Computed values

According to HSE06 hybrid DFT, Sn on In's site with added H near the interface of amorphous HfO2 on amorphous In2O3 (0.3 Å into the amorphous In2O3 from interface 1) (remark: one site in one model; shallow levels aren't counted; its depth differs with its charge) has a Fermi-level-independent charge state in the band gap of amorphous In2O3 of 2 e.